We ran r²SCAN on monoclinic Li2PbO3 in C2/c, No. 15 (remark: no self-trapped carrier was found) and found that its electron self-trapping energy is 0.00 eV.
We ran r²SCAN on hexagonal KNbO2 in P-6m2, No. 187 (remark: no self-trapped carrier was found) and found that its electron self-trapping energy is 0.00 eV.